DFT results

r²SCAN+rVV10 predicts that Be4PoSe3 [P3m1, no. 156] has a G of 48 GPa and an E-modulus of 119 GPa.

r²SCAN+rVV10 gives GeSi3 [I-42d, no. 122] a G of 66 GPa and an E-modulus of 160 GPa.

r²SCAN+rVV10 predicts that K6LiMg4AlSb2As4 [C222] has a G of 18 GPa and an E-modulus of 45 GPa.

r²SCAN+rVV10 predicts that I-Cu2Se4W has a G of 19 GPa and an E-modulus of 48 GPa.

r²SCAN predicts that FeMn3Nb4 [Im-3m, no. 229] has a G of 93 GPa and an E-modulus of 245 GPa.

r²SCAN gives AlNbOsTc [F-43m, no. 216] a G of 109 GPa and an E-modulus of 285 GPa.

r²SCAN+rVV10 predicts that WSeS [P-3m1] has a G of 34 GPa and an E-modulus of 85 GPa.

r²SCAN+rVV10 predicts that BiLiO3 [Pnna, no. 52] has a G of 47 GPa and an E-modulus of 120 GPa.

r²SCAN+D4 predicts that BiHgO2Cl [P21/m] has a G of 18 GPa and an E-modulus of 47 GPa.

r²SCAN gives Gd3HfNO5 [Cmc21, no. 36] a G of 58 GPa and an E-modulus of 145 GPa.

r²SCAN predicts that cubic HfMo2O8 [P213, no. 198] has a G of 32 GPa and an E-modulus of 87 GPa.

r²SCAN gives HfO4Zr [P-1, no. 2] a G of 98 GPa and an E-modulus of 251 GPa.

r²SCAN gives AsBGe6Ni16Pt16Si24 [P1, no. 1] a G of 75 GPa and an E-modulus of 197 GPa.

r²SCAN predicts that CrCsMnN4Sr [P21/m, no. 11] has a G of 17 GPa and an E-modulus of 45 GPa.

r²SCAN predicts that HfNi2Pt [Cmcm, no. 63] has a G of 87 GPa and an E-modulus of 231 GPa.

r²SCAN gives AlCu3Zn2 [P-3m1, no. 164] a G of 49 GPa and an E-modulus of 131 GPa.

r²SCAN+rVV10 gives Al2GeTe2 [P-3m1, no. 164] a G of 19 GPa and an E-modulus of 46 GPa.

r²SCAN gives Ag4Al4O18PdSi4Sr [I41/amd, no. 141] a G of 10 GPa and an E-modulus of 29 GPa.

r²SCAN predicts that Pd3Te2 [P21/m, no. 11] has a G of 22 GPa and an E-modulus of 58 GPa.

r²SCAN+U+rVV10 predicts that As12H14Mn13O38 [P-1, no. 2] has a G of 15 GPa and an E-modulus of 38 GPa.

r²SCAN+rVV10 gives BaFLiTe [P4/nmm, no. 129] a G of 23 GPa and an E-modulus of 59 GPa.

r²SCAN predicts that BeCO2Sc2 [P63mc, no. 186] has a G of 98 GPa and an E-modulus of 246 GPa.

r²SCAN predicts that La4O10 [C2/m, no. 12] has a G of 17 GPa and an E-modulus of 46 GPa.

r²SCAN predicts that Ta2WAu [P4/nmm] has a G of 72 GPa and an E-modulus of 195 GPa.